| formula | system | theory | remark | result |
|---|---|---|---|---|
| low-cristobalite SiO2(101) (single-silanol coverage: 4.9 nm⁻²) | band of the antisymmetric Si-C stretch of CH3 bonded to Si (mixed with the rock of CH3 bonded to Si; one mode per cell) at the reacting site after the step O-H* + SiMe3(NMe2) → O-SiMe3* + HNMe2, 1.6 nm² cell | HSE06-D3(BJ) | such values missed their lab check in r2SCAN+rVV10; the product may have lower forms; less sure, as it couples to atoms that were held | harmonic frequency 696 1/cm |
| a-InGaO (In:Ga = 1:2) | Ga atom (bonded to 5 O; to 4 O without the defect; 3.71 Å from the defect) at interstitial H (charge +1; as a hydroxyl; nearest metals Ga at 2.6 Å, Ga at 2.6 Å, Ga at 2.7 Å, Ga at 3.1 Å and In at 3.3 Å) | LAK on r²SCAN geometries | such values missed their lab check; a learned potential made the glass; includes a lasting rearrangement of the glass | gallium-71 quadrupolar coupling C_Q -26.3 MHz |
| interfacial N dangling bond backed by two Si and one Al, with F added, in Si3N4 on the polar faces of Al0.25Ga0.75N | 1.1 Å into the amorphous Si3N4 from interface 1, the metal face, (0001), of Al0.25Ga0.75N against Si3N4 | HISS | one site in one model; the carrier is trapped on other atoms nearby; the site was built around H, so may be tight; a lower structure may be missing; a nearby site is lower; a lower state of another sort isn't counted; not checked against measurements | energy gain on capture of a free F atom (positive if bound) without change of the charge state 0 1.85 eV; binding energy relative to an isolated F atom (positive if bound) with the Fermi level at the valence band maximum of Al0.25Ga0.75N 1.85 eV |
| α-aluminium oxide | complex formed by a substitutional La impurity at the Al site and a substitutional Ge impurity at the Al site, in its lowest form at each charge | hybrid DFT (HSE06) | its two charges lie on unlike sites or axes; not checked against measurements | (+1/−1) thermodynamic transition level above the valence band edge 5.67 eV; dε(+1/-1)/dP, referenced to the VBM 31 meV/GPa; d[EC − ε(+1/-1)]/dP 21 meV/GPa |